Calculated properties

| compound | symmetry | case | expt. | method | result |
|---|---|---|---|---|---|
| Cs₃Tl₂GaO₆ | C2/m | (010)-plane biaxial strain: +1.5%, cell clamped out of plane | - | hybrid DFT (HSE06) | computed direct gap Eg,dir 2.419 eV; strain energy Es 3.847 meV/atom; avg. in-plane stress (+ = tension) 2.564 GPa |
| B19 MoRh | Pmma | +1.2% uniaxial strain along [100] | unstrained MoRh (phase not stated): band gap = 0 eV (a metal, no gap) | v2-sregTM | computed VBM–CBM gap 0.0 eV |